Calculated properties

Al2SbAs [P-4m2], Si on Al's site, an ordered alloy by HSE06 + a hydrogenic model with r2SCAN's band mass (remark: spin-orbit coupling matters here, and is left out; this method missed its lab check) => transition level above valence band (+1/0) 1.32 eV, transition level below conduction band (+1/0) 0.02 eV
antipolar orthorhombic (Pbca) ZrO2 with N on 3.12% of the anion sites and F on 3.12% of the anion sites, stress-free, Zr32O60N2F2 cell by HSE06 on r2SCAN+rVV10 geometries (remark: not checked against measurements) => calculated band gap (counting any defect levels) 4.99 eV
F occupying the oxygen site in amorphous 3:2:1 In-Ga-Zn oxide, 4-fold O site, pre-defect distances 1.88/1.89 Å to Ga and 2.25/2.29 Å to In by HSE06 (relaxed in HSE06) (remark: a learned potential made the glass; not checked against measurements; one site in one model) => Fermi level, counted upwards from the conduction band minimum, at which the ion takes two electrons and parts into a neutral O vacancy and a distant ion (charge +1) 0.62 eV
N1 W2 [No. 141], free-standing (100) slab, 0.64 nm thick,, 3-layer slab at 300 K, current in the [010] direction by RPBE on rescaled r2SCAN geometries (remark: not checked against measurements) => ballistic conductance per width 5.71 G₀/nm, ballistic conductance per cross-sectional area 0.681 ×10¹⁵ S/m², ratio to the bulk's ballistic conductance per area 0.771, ratio to the bulk's conductivity (at the same constant relaxation time) 0.670
OH on Se's site in free-standing monolayer GeSe (puckered) by HSE06 hybrid DFT (remark: such values missed their lab check) => transition level above valence band (+1/-1) 0.87 eV, transition level below conduction band (+1/-1) 1.04 eV, transition level relative to the vacuum level (+1/-1) -4.25 eV
bare monoclinic ZrO2(-111), C atom (bonded to 2 H, C and Al; C-C 1.54 Å, C-Al 1.98 Å) of intact adsorbed AlEt3, coverage 0.75 per nm² by r2SCAN ΔSCF on r2SCAN+rVV10 geometries (remark: not checked against measurements) => core-level C 1s binding-energy shift (relative to C bonded to 2 H, C and Al in gaseous AlEt3) -1.37 eV, initial-state part of the C 1s shift (relative to C bonded to 2 H, C and Al in gaseous AlEt3) -0.43 eV, final-state (screening) part of the C 1s shift (relative to C bonded to 2 H, C and Al in gaseous AlEt3) -0.94 eV
O dangling bond (backed by one Si) near the interface of SiO2 on the polar faces of 4H-SiC, 3.3 Å into the amorphous SiO2 from interface 1, the Si face, (0001), of 4H-SiC against SiO2, total charge +1, reaction: among the atoms of O-H + H on an anion, a step that breaks Si-C, O-H and O-H and forms C-H and O-H by r2SCAN + transition-state theory with a kT/h prefactor (remark: one path at one site in one model; a more direct path may be much lower; an end point may not be fully relaxed; more than one step, with one saddle converged; the same calculation in HSE06 missed its lab check) => log10 of the zero-point-corrected forward rate per second (at 125 °C) -1.6, log10 of the zero-point-corrected forward rate per second (at 400 °C) 4.6
baddeleyite-type HfO₂, point defect Se_O, charge -1, spin 1/2, on the O site with 3 Hf at a mean 2.08 Å, about C1 symmetry, nucleus: O with 3 Hf at 2.03 to 2.18 Å, 2.18 Å from the atom with the most spin by PBEsol on HSE06 geometries => isotropic ¹⁷O hyperfine coupling a -1.98 MHz, axial ¹⁷O hyperfine coupling b (A∥ = a + 2b) -1.77 MHz, quadrupole coupling eQVzz/h of ¹⁷O 1.39 MHz, net spin on the atom (in its Voronoi cell) 0.045 electrons
bare Mo(110), surface Mo atom (bonded to 10 Mo, and to N of the adsorbate; 0.1 Å above the adsorbate-free surface's top heavy atom) beside intact adsorbed HNEt2, coverage 0.89 per nm² by r2SCAN on r2SCAN+rVV10 geometries => Bader charge of Mo (ground state) 0.20 e, Bader charge of Mo (with the core hole, counting its charge) -0.24 e
gaseous RhFCl2, name: dichlorofluororhodium by binary-encounter-Bethe (BEB) theory on G0W0 levels//ωB97X-D3(BJ) (remark: not checked against measurements) => electron-impact ionization rate coefficient (Maxwellian electrons, kT = 2 eV) 2e-16 m³/s, electron-impact ionization rate coefficient (Maxwellian electrons, kT = 3 eV) 2e-15 m³/s, electron-impact ionization rate coefficient (Maxwellian electrons, kT = 5 eV) 1.5e-14 m³/s, electron-impact ionization rate coefficient (Maxwellian electrons, kT = 10 eV) 8.3e-14 m³/s
borosilicate glass with four B to 15 Si (modelled as Si30B8O72), one H2O molecule, at one cell's lowest site, centred 2.54 Å from the nearest atom of the undisturbed glass, closest contact H to O 2.02 Å by r2SCAN+rVV10 (remark: not checked against measurements; the glass is a bond-switching model) => solution energy (from the free gas, negative if bound) -0.62 eV, zero-point correction to the solution energy 0.09 eV
A-La₂O₃, (V_La + Hf_La) complex, q = -2, 4-fold coordinated O site, host O–La bond lengths 2.37–2.45 Å by r2SCAN meta-GGA => Bader charge of La (one atom 5.9 Å from the defect's centre) 2.07 e
Ni3 Si1 [No. 221], diffusion of interstitial Nb by r2SCAN meta-GGA => Bader charge of Nb (in the lowest state) 1.30 e, magnetic moment of Nb (in the lowest state) 0 μB, relaxation volume (in the lowest state) 27.8 Å³, shortest Nb-Ni distance (in the lowest state) 2.52 Å, shortest Nb-Si distance (in the lowest state) 2.66 Å
H_i in a-In-Ge-O (In:Ge = 5:1), 155-atom model no. 3, EF = E_CBM, chemical potential from ½H₂ by r2SCAN meta-GGA (remark: a learned potential made the glass; not checked against measurements) => formation energy at the most stable site (charge +1) -1.36 eV, formation energy at the most stable site (charge -1, counting only the hydride at -1) 1.22 eV, formation energy at the most stable site (charge -1, as a hydroxyl beside two trapped electrons) 0.36 eV
As1 Ga1 [No. 216], ordered alloy formed by replacing 1 out of every 8 As atoms with Te, Ga₈As₇Te (F4̄3m), uncharged cell, stretched in the [111] direction with all other strains free to relax by r2SCAN meta-GGA => shortest Ga-Te distance (among the unstrained crystal's neighbours, at the highest stress) 2.7 Å, longest Ga-Te distance (among the unstrained crystal's neighbours, at the highest stress) 3.18 Å, shortest Ga-As distance (among the unstrained crystal's neighbours, at the highest stress) 2.44 Å, longest Ga-As distance (among the unstrained crystal's neighbours, at the highest stress) 2.91 Å
amorphous Ga-Zn oxide (Ga:Zn = 2:1), O atom (bonded to 3 Ga; 1.64 Å from the defect) at interstitial H (charge -1; as a hydroxyl; nearest metals Zn at 2.3 Å, Ga at 2.4 Å, Ga at 2.5 Å, Ga at 2.7 Å and Ga at 2.8 Å) by LAK on r2SCAN geometries (remark: such values missed their lab check; a learned potential made the glass; metals trap two of the electrons; includes a lasting rearrangement of the glass) => quadrupole coupling C_Q of ¹⁷O 4.35 MHz
rhombohedral LaAlO₃ [No. 167], (Sr_La + Hf_Al) complex, charge 0, atom: Sr with 12 O at 2.54 to 3.00 Å and 2 Al at 3.18 to 3.24 Å, part of the defect by PBEsol ΔSCF on r2SCAN geometries (remark: such values missed their lab check, which had only other elements) => core-level Sr 3d binding-energy shift (relative to Sr on La's site at charge -1) 0.21 eV
the reaction NiCl2* + BH2* → NiCl* + BH2Cl* on Ni(111) by rev-vdW-DF2 (remark: this method puts whole depositions too far uphill) => reaction energy (each species adsorbed separately) 0.49 eV
clean Si(001)-2×1, band of the bend of OH bonded to Si (mixed with the Si-O stretch of OH bonded to Si; one mode per cell) at the reacting site after the step H2O(g) → OH* + H* (at the two atoms of one dimer (bare Si and bare Ge)), 2.4 nm² cell by DFT (PBEsol) (remark: not checked against measurements; the product may have lower forms; rough, from few k-points) => infrared intensity (per cell, summed over both in-plane directions) 210 km/mol
Si3≡Si• dangling bond near the HfO₂/Si(001) interface, 0.7 Å into the Si from interface 2, the lower (001) face of Si against HfO2, total charge 0, reaction: Si-H → H in one of that atom's back bonds by r2SCAN meta-GGA (remark: one path at one site in one model; the same calculation in HSE06 missed its lab check) => forward barrier 1.24 eV
clean β-Si₃N₄(0001) surface, C atom (bonded to 3 H and Si; C-Si 1.86 Å) of intact adsorbed SiMe3(NHSiMe3), areal coverage of 0.67 per square nanometer by PBEsol ΔSCF on r2SCAN+rVV10 geometries (remark: its lab check passed, but had no case like this; the surface is metastable, as it has a lower form; at best metastable, as a reacted form is lower) => core-level C 1s binding energy (from the vacuum level of the adsorbate-free surface, calibrated to one measured line) 289.57 eV
α-Al₂O₃, (La_Al + Ga_Al) complex, charge +1, spin 1/2, about C1 symmetry, nucleus: Al with 6 O at 1.85 to 1.98 Å, 1.87 Å from the atom with the most spin by PBEsol on HSE06 geometries => quadrupole coupling eQVzz/h of ²⁷Al -2.62 MHz, net spin on the atom (in its Voronoi cell) -0.004 electrons
HCOO adsorbate on Ru(101̄5) predosed with 1.2 dmpd per square nanometre, 1.69 nm² cell, dmpd: 2,4-dimethylpentadienyl by rev-vdW-DF2 => net Bader charge on the adsorbate -0.63 e, work function change on adsorption -0.04 eV, highest harmonic wavenumber of the adsorbate 2937 cm-1
Al–As bond scission in Al(OH)₂(H₂O)-AsH₂, a molecular model of AlAs, via acidic hydrolysis with H₃O⁺ in water, 3 additional explicit waters, 1 M etchant, alternative (not the lowest) path, hydrolysis by LC-ωPBE-D3(BJ)/SMD//B3LYP-D4 (remark: this method missed its lab check; the metal has fewer neighbors than in many solids, so may react far more easily than its film; the metal may hold too few waters; ωB97M-V's barriers on metals are below measured ones) => Gibbs energy barrier at 25 °C (largest rise from the reactants or any minimum reached first) 42.0 kJ/mol
clean Ta-terminated θ-TaN(0001), etch step CF4(g) → CF3 (on 3 Ta) + F (on 3 Ta) (CF4 breaking its C-F bond), lateral cell area of 0.89 nm² by r2SCAN+rVV10 (remark: a structure isn't fully relaxed; its electronic state is in doubt; the surface is metastable, as it has a lower form) => zero-point correction to the activation barrier (from the adsorbed state) -0.06 eV, zero-point correction to the transition-state energy (relative to the separated reactants) -0.05 eV
Ge (Fd-3m) with Mn on 1.56% of the Ge sites (6.8×10²⁰ cm⁻³), periodic array of neutral dopants, at the undoped r2SCAN lattice by r2SCAN meta-GGA => mean linear lattice strain if the cell were freed 0.052 %, linear lattice strain per dopant density 0.76 Å³
4H-SiC, substitutional vanadium on the Si site complexed with substitutional P on the Si site, ground-state structure at each charge state q by r2SCAN meta-GGA (remark: the pair may not be bound; not checked against measurements) => relaxation volume (charge +2, Fermi level at the valence band top) 0.0 Å³, relaxation volume (charge +2, Fermi level at the conduction band bottom) 0.7 Å³, slope of the formation energy with tensile biaxial strain in the (001) plane (charge +2, Fermi level at the valence band top) -104 meV/%, slope of the formation energy with tensile strain under uniaxial stress along [100] (charge +2, Fermi level at the valence band top, minimum over orientations) -58 meV/%, slope of the formation energy with tensile strain under uniaxial stress along [100] (charge +2, Fermi level at the valence band top, maximum over orientations) -31 meV/%
first activated complex in the wet etching of the Si-N bond of silicon nitride cluster Si(NH₂)₂(OH)-NH₂ by OH⁻ with N(CH₃)₄⁺ in water, 3 further explicit waters, etchant at 1 mol/L, its parts already together, associative path; at this point: Si-O forms and H transfer by B3LYP-D4/C-PCM => Si-N distance (bond to the leaving group) 1.752 Å, magnitude of the imaginary frequency 168 cm-1, Si-O distance (forming bond) 2.480 Å, angle between the forming bond and the bond to the leaving group 78 degrees
the gas-phase insertion WBr5 + SiHCl → W(SiHBrCl)Br4 by PW6B95-D3(BJ)//ωB97X-D3(BJ) (remark: the same calculation in ωB97M-V missed its lab check on transition metals' reaction enthalpies; strong spin-orbit coupling is left out; the bond is only partly broken in the product) => reaction enthalpy at 298 K -228.9 kJ/mol
the reaction Cu(hfac)(vtms)(g) + 7 (CH3)2NNH2(g) → Cu(s) + vtms(g) + 7 CH3NCH2(g) + 3 HCN(g) + 2 CO(g) + 13/2 H2(g) + 2 N2(g) + 6 HF(g), hfac: hexafluoroacetylacetonate, vtms: vinyltrimethylsilane, SiC5H12 by r2SCAN+rVV10//rev-vdW-DF2 (remark: this method missed its lab check, putting depositions too far uphill) => electronic reaction energy 8.49 eV, reaction free energy with each gas at 1 bar (200 °C) -8.22 eV, reaction free energy with each gas at 1 bar (300 °C) -11.14 eV, reaction free energy with each gas at 1 bar (400 °C) -14.08 eV
Si dangling bond (backed by three N) with P in place of the Si near the interface of SiO2 on Si3N4 (model 2), 2.3 Å into the a-Si₃N₄ from interface 1 by HISS (remark: one site in one model; a metastable level in HSE06; its depth differs with its charge; the same calculation in HSE06 missed its lab check) => transition level above valence band of amorphous Si3N4 (0/-1) 4.05 eV
hexagonal GaN, (V_Ga + Al_Ga) complex, net spin moment: 3 μB for charge 0, 2 μB for charge -1 by HSE06 hybrid DFT (remark: the spin is unsure) => transition level above valence band (0/-1) 1.40 eV, transition level below conduction band (0/-1) 1.82 eV